Computed values

According to harmonic transition-state theory on r2SCAN+rVV10//rev-vdW-DF2, the reaction of adsorbed acac with adsorbed O to give adsorbed CH3C(O)CHC(CH2)O and OH on Ru(10-15) (acac: acetylacetonate) (remark: the same calculation in rev-vdW-DF2 missed its lab check on barriers) has a log10 of the forward rate constant in s⁻¹ at 200 °C, per site at unit coverages of -1.6, a log10 of the forward rate constant in s⁻¹ at 300 °C, per site at unit coverages of 0.8, a log10 of the forward rate constant in s⁻¹ at 400 °C, per site at unit coverages of 2.6 and a log10 of the reverse rate constant in s⁻¹ at 300 °C, per site at unit coverages of 0.8.
At the harmonic transition-state theory on optB88-vdW//rev-vdW-DF2 level, the surface reaction CH2NHC_ads → CHNHC_ads + H_ads on single-crystal Ir(111) (remark: the same calculation in rev-vdW-DF2 missed its lab check on barriers) shows a log10 of the forward rate constant in s⁻¹ at 200 °C of 6.2, a log10 of the forward rate constant in s⁻¹ at 300 °C of 7.5, a log10 of the forward rate constant in s⁻¹ at 400 °C of 8.4 and a log10 of the reverse rate constant in s⁻¹ at 300 °C, per site at unit coverages of 7.1.
According to harmonic transition-state theory on rev-vdW-DF2, the decomposition of surface-bound NHNH to 2 surface-bound NH fragments on the Rh(111) facet (remark: this method missed its lab check on barriers) has a log10 of the forward rate constant in s⁻¹ at 200 °C of 5.2, a log10 of the forward rate constant in s⁻¹ at 300 °C of 6.6, a log10 of the forward rate constant in s⁻¹ at 400 °C of 7.6, a log10 of the reverse rate constant in s⁻¹ at 300 °C, per site at unit coverages of -8.4 and a common logarithm of the reaction probability per molecule striking the surface from the gas at 300 °C of 0.0.
At the harmonic transition-state theory on optB88-vdW//rev-vdW-DF2 level, the elementary step SiHF2* → SiHF* + F* on the Ni-terminated (100) surface of δ-Ni2Si (axes b < a < c) (remark: the same calculation in rev-vdW-DF2 missed its lab check on barriers) shows a log10 of the forward rate constant in s⁻¹ at 200 °C of 1.5, a log10 of the forward rate constant in s⁻¹ at 300 °C of 3.5, a log10 of the forward rate constant in s⁻¹ at 400 °C of 4.8 and a log10 of the reverse rate constant in s⁻¹ at 300 °C, per site at unit coverages of 9.6.
According to harmonic transition-state theory on r2SCAN+rVV10//rev-vdW-DF2, HfCl3(a) → HfCl2(a) + Cl(a) on HfN(100)-Hf/N (remark: the same calculation in rev-vdW-DF2 missed its lab check on barriers; the program warned about an electronic state) has a log10 of the forward rate constant in s⁻¹ at 200 °C of 7.7, a log10 of the forward rate constant in s⁻¹ at 300 °C of 8.6, a log10 of the forward rate constant in s⁻¹ at 400 °C of 9.2 and a log10 of the reverse rate constant in s⁻¹ at 300 °C, per site at unit coverages of 7.1.
At the harmonic transition-state theory on rev-vdW-DF2 level, CH3N(C)CH2CH2N(CH2)CH3(a) → CH3N(C)CH2CH2N(CH)CH3(a) + H(a) on NiAl(110)-Al/Ni (remark: this method missed its lab check on barriers) shows a log10 of the forward rate constant in s⁻¹ at 200 °C of 6.0, a log10 of the forward rate constant in s⁻¹ at 300 °C of 7.2, a log10 of the forward rate constant in s⁻¹ at 400 °C of 8.0 and a log10 of the reverse rate constant in s⁻¹ at 300 °C, per site at unit coverages of 7.6.
At the harmonic transition-state theory on r2SCAN+rVV10//rev-vdW-DF2 level, the reaction AlClF2* → AlClF* + F* on Al/Ir-terminated IrAl(110) (remark: the same calculation in rev-vdW-DF2 missed its lab check on barriers) shows a log10 of the forward rate constant in s⁻¹ at 200 °C of 4.4, a log10 of the forward rate constant in s⁻¹ at 300 °C of 5.9, a log10 of the forward rate constant in s⁻¹ at 400 °C of 7.0, a log10 of the reverse rate constant in s⁻¹ at 300 °C, per site at unit coverages of 11.6 and a common logarithm of the reaction probability per molecule striking the surface from the gas at 300 °C of 0.0.
According to harmonic transition-state theory on r2SCAN+rVV10//rev-vdW-DF2, Co(PF3)2(ads) → Co(PF3)(ads) + PF3(ads) on Co(0001) (remark: the same calculation in rev-vdW-DF2 missed its lab check on barriers; a bond is so stretched that an adsorbate may be little more than its pieces; a ligand is bound by another atom than usual; the saddle is mainly another motion than the bond's breaking; further bonds break past the saddle) has a log10 of the forward rate constant in s⁻¹ at 200 °C of 11.4, a log10 of the forward rate constant in s⁻¹ at 300 °C of 11.6, a log10 of the forward rate constant in s⁻¹ at 400 °C of 11.8 and a log10 of the reverse rate constant in s⁻¹ at 300 °C, per site at unit coverages of 10.3.
At the harmonic transition-state theory on rev-vdW-DF2 level, the reaction Mo(CO)(NO)* → Mo(NO)* + CO* on Mo(111) (remark: this method missed its lab check on barriers) shows a log10 of the forward rate constant in s⁻¹ at 200 °C of 6.9, a log10 of the forward rate constant in s⁻¹ at 300 °C of 7.9, a log10 of the forward rate constant in s⁻¹ at 400 °C of 8.6 and a log10 of the reverse rate constant in s⁻¹ at 300 °C, per site at unit coverages of 9.2.
According to harmonic transition-state theory on optB88-vdW//rev-vdW-DF2, the reaction NO* → N* + O* on Co/Si-terminated CoSi(100) (remark: the same calculation in rev-vdW-DF2 missed its lab check on barriers) has a log10 of the forward rate constant in s⁻¹ at 200 °C of 3.1, a log10 of the forward rate constant in s⁻¹ at 300 °C of 4.6, a log10 of the forward rate constant in s⁻¹ at 400 °C of 5.7 and a log10 of the reverse rate constant in s⁻¹ at 300 °C, per site at unit coverages of -7.8.
According to harmonic transition-state theory on rev-vdW-DF2, SiClI(ads) → SiI(ads) + Cl(ads) on hexagonal MoSi2(10-11) (Si termination) (remark: this method missed its lab check on barriers; the surface itself rearranges) has a log10 of the forward rate constant in s⁻¹ at 200 °C of 9.4, a log10 of the forward rate constant in s⁻¹ at 300 °C of 9.9 and a log10 of the forward rate constant in s⁻¹ at 400 °C of 10.3.
At the harmonic transition-state theory on optB88-vdW//rev-vdW-DF2 level, the reaction C2H4* → 2 CH2* on Si-terminated MnP-type RhSi(011) (axes b < a < c) (remark: the same calculation in rev-vdW-DF2 missed its lab check on barriers) shows a log10 of the forward rate constant in s⁻¹ at 200 °C of -5.1, a log10 of the forward rate constant in s⁻¹ at 300 °C of -1.9, a log10 of the forward rate constant in s⁻¹ at 400 °C of 0.4, a log10 of the reverse rate constant in s⁻¹ at 300 °C, per site at unit coverages of 2.6 and a common logarithm of the reaction probability per molecule striking the surface from the gas at 300 °C of -10.0.
According to harmonic transition-state theory on optB88-vdW//rev-vdW-DF2, CoH(PF3)_ads → Co(PF3)_ads + H_ads on silicon-terminated CoSi2(111) (remark: the same calculation in rev-vdW-DF2 missed its lab check on barriers) has a log10 of the forward rate constant in s⁻¹ at 200 °C of 11.9, a log10 of the forward rate constant in s⁻¹ at 300 °C of 12.2, a log10 of the forward rate constant in s⁻¹ at 400 °C of 12.4 and a log10 of the reverse rate constant in s⁻¹ at 300 °C, per site at unit coverages of 10.5.
At the harmonic transition-state theory on optB88-vdW//rev-vdW-DF2 level, the reaction Pt(MeCp)(CH3)* → Pt(CH3)* + (MeCp)* on Si-terminated PtSi(011) (axes b < a < c) (remark: the same calculation in rev-vdW-DF2 missed its lab check on barriers; the saddle has no imaginary mode on a rigid slab) shows a log10 of the forward rate constant in s⁻¹ at 200 °C of 12.3, a log10 of the forward rate constant in s⁻¹ at 300 °C of 12.4, a log10 of the forward rate constant in s⁻¹ at 400 °C of 12.5 and a log10 of the reverse rate constant in s⁻¹ at 300 °C, per site at unit coverages of 9.3.
At the harmonic transition-state theory on RPBE//rev-vdW-DF2 level, dissociation of adsorbed Al(C2H5)3Cl into Al(C2H5)3* and Cl* on Al-terminated θ-CuAl2(001) (remark: the saddle is mainly another motion than the bond's breaking) shows a log10 of the forward rate constant in s⁻¹ at 200 °C of 5.8, a log10 of the forward rate constant in s⁻¹ at 300 °C of 7.0, a log10 of the forward rate constant in s⁻¹ at 400 °C of 7.8 and a log10 of the reverse rate constant in s⁻¹ at 300 °C, per site at unit coverages of 7.5.
According to harmonic transition-state theory on RPBE//rev-vdW-DF2, the bond scission of adsorbed RuCl2(CO)3 that gives RuCl2(CO)2* and CO* on the Al-terminated (100) surface of RuAl (remark: it probably has a faster way to split) has a log10 of the forward rate constant in s⁻¹ at 200 °C of 0.4, a log10 of the forward rate constant in s⁻¹ at 300 °C of 2.4, a log10 of the forward rate constant in s⁻¹ at 400 °C of 3.7, a log10 of the reverse rate constant in s⁻¹ at 300 °C, per site at unit coverages of 3.5 and a common logarithm of the reaction probability per molecule striking the surface from the gas at 300 °C of 0.0.
At the harmonic transition-state theory on r2SCAN+rVV10//rev-vdW-DF2 level, SiH2F2* dissociation into SiH2F* and F* on the Si-terminated C49-TiSi2(021) surface (a < c < b) (remark: the same calculation in rev-vdW-DF2 missed its lab check on barriers) shows a log10 of the forward rate constant in s⁻¹ at 200 °C of 4.8, a log10 of the forward rate constant in s⁻¹ at 300 °C of 6.0, a log10 of the forward rate constant in s⁻¹ at 400 °C of 6.9, a log10 of the reverse rate constant in s⁻¹ at 300 °C, per site at unit coverages of 0.1 and a common logarithm of the reaction probability per molecule striking the surface from the gas at 300 °C of -8.0.
At the harmonic transition-state theory on optB88-vdW//rev-vdW-DF2 level, the reaction CH2OH* → HCHO* + H* on Si-terminated Mo3Si(110) (remark: the same calculation in rev-vdW-DF2 missed its lab check on barriers) shows a log10 of the forward rate constant in s⁻¹ at 200 °C of 6.2, a log10 of the forward rate constant in s⁻¹ at 300 °C of 7.4, a log10 of the forward rate constant in s⁻¹ at 400 °C of 8.2 and a log10 of the reverse rate constant in s⁻¹ at 300 °C, per site at unit coverages of 7.5.
At the harmonic transition-state theory on RPBE//rev-vdW-DF2 level, the reaction Me-amd* → CH3CNCH3* + CH3N* on Ni/Si-terminated NiSi(111) (Me-amd: N,N'-dimethylacetamidinate) shows a log10 of the forward rate constant in s⁻¹ at 200 °C of 6.8, a log10 of the forward rate constant in s⁻¹ at 300 °C of 7.8, a log10 of the forward rate constant in s⁻¹ at 400 °C of 8.6 and a log10 of the reverse rate constant in s⁻¹ at 300 °C, per site at unit coverages of 2.0.
According to harmonic transition-state theory on r2SCAN+rVV10//rev-vdW-DF2, the AlH2(CH3)* fragmentation step giving AlH2* + CH3* on a CoAl(110) slab with an Al/Co mixed termination (remark: the same calculation in rev-vdW-DF2 missed its lab check on barriers; no saddle, as the path falls straight to the products; the slab's lower magnetic state isn't used) has a log10 of the forward rate constant in s⁻¹ at 200 °C of -1.2, a log10 of the forward rate constant in s⁻¹ at 300 °C of 1.0, a log10 of the forward rate constant in s⁻¹ at 400 °C of 2.5, a log10 of the reverse rate constant in s⁻¹ at 300 °C, per site at unit coverages of 7.5 and a common logarithm of the reaction probability per molecule striking the surface from the gas at 300 °C of 0.0.
According to harmonic transition-state theory on optB88-vdW//rev-vdW-DF2, the reaction Ta((CH3)3CN)(N(CH3)2)* → Ta(N(CH3)2)* + (CH3)3CN* on Al-terminated Al3Ta(110) (remark: the same calculation in rev-vdW-DF2 missed its lab check on barriers) has a log10 of the forward rate constant in s⁻¹ at 200 °C of -4.9, a log10 of the forward rate constant in s⁻¹ at 300 °C of -1.8, a log10 of the forward rate constant in s⁻¹ at 400 °C of 0.4 and a log10 of the reverse rate constant in s⁻¹ at 300 °C, per site at unit coverages of 6.4.
According to harmonic transition-state theory on optB88-vdW//rev-vdW-DF2, the elementary step CCCC* → CCC* + C* on RhAl(110) with mixed Al/Rh termination (remark: the same calculation in rev-vdW-DF2 missed its lab check on barriers) has a log10 of the forward rate constant in s⁻¹ at 200 °C of -10.9, a log10 of the forward rate constant in s⁻¹ at 300 °C of -6.8, a log10 of the forward rate constant in s⁻¹ at 400 °C of -3.9 and a log10 of the reverse rate constant in s⁻¹ at 300 °C, per site at unit coverages of 4.7.
According to harmonic transition-state theory on RPBE//rev-vdW-DF2, the surface reaction WHCl4_ads → WCl4_ads + H_ads on single-crystal W(110) has a log10 of the forward rate constant in s⁻¹ at 200 °C of 8.2, a log10 of the forward rate constant in s⁻¹ at 300 °C of 9.2, a log10 of the forward rate constant in s⁻¹ at 400 °C of 9.8 and a log10 of the reverse rate constant in s⁻¹ at 300 °C, per site at unit coverages of 8.5.
At the harmonic transition-state theory on r2SCAN+rVV10//rev-vdW-DF2 level, the surface reaction AlClI3* → AlI3* + Cl* on the Al-terminated γ-TiAl(110) surface (remark: the same calculation in rev-vdW-DF2 missed its lab check on barriers; a bond is so stretched that an adsorbate may be little more than its pieces; the saddle has no imaginary mode on a rigid slab; the slab's lower magnetic state isn't used; a reactant or product has no intact minimum; further bonds break past the saddle) shows a log10 of the forward rate constant in s⁻¹ at 200 °C of 11.8, a log10 of the forward rate constant in s⁻¹ at 300 °C of 11.8 and a log10 of the forward rate constant in s⁻¹ at 400 °C of 11.9.
According to harmonic transition-state theory on r2SCAN+rVV10//rev-vdW-DF2, the reaction TaNBr3* → TaNBr2* + Br* on N-terminated ε-TaN(10-11) (remark: the same calculation in rev-vdW-DF2 missed its lab check on barriers; no saddle was found on the path) has a log10 of the forward rate constant in s⁻¹ at 200 °C of 13.0, a log10 of the forward rate constant in s⁻¹ at 300 °C of 13.1, a log10 of the forward rate constant in s⁻¹ at 400 °C of 13.1 and a log10 of the reverse rate constant in s⁻¹ at 300 °C, per site at unit coverages of 6.3.
At the harmonic transition-state theory on RPBE//rev-vdW-DF2 level, the reaction Ti(CH3CH(CH3)O)4(NH2)* → Ti(CH3CH(CH3)O)4* + NH2* on N/Ti-terminated TiN(100) shows a log10 of the forward rate constant in s⁻¹ at 200 °C of 3.3, a log10 of the forward rate constant in s⁻¹ at 300 °C of 5.1, a log10 of the forward rate constant in s⁻¹ at 400 °C of 6.3 and a log10 of the reverse rate constant in s⁻¹ at 300 °C, per site at unit coverages of 7.5.